Calculated properties

SnGe5 in P3m1, (11-20) surface, 8.4 Å film, hydrogen-capped
functional: GGA-PBE
calculated E$_{g}$: 0.72 eV

antiperovskite Sr3PbO in Pm-3m
functional: HSE
calculated E$_{g}$: 0.17 eV

hexagonal ZnSe, (10$\bar{1}$0)-oriented surface, thickness t = 6.9 Å
functional: HSE06@PBE
calculated E$_{g}$: 2.87 eV
measured: bulk ZnSe (wurtzite, P63mc): band gap = 2.8 eV (300 K, direct)

AlAs, (110) surface slab, thickness: approx. 8 Å
functional: r²SCAN
calculated E$_{g}$: 1.43 eV